Computed values

An isolated sheet of orthorhombic ordered W0.5Mo0.5S2 (Pmma, #51) (2 layers thick) was studied in rev-vdW-DF2, where its electron affinity equals 4.18 eV.